Simulation summary

formula	symmetry	method	zero-frequency electronic refractive index (directional average)	refractive index difference ne − no
SrSbAsO6	P312, trigonal	DFT-PBEsol	1.885	-0.196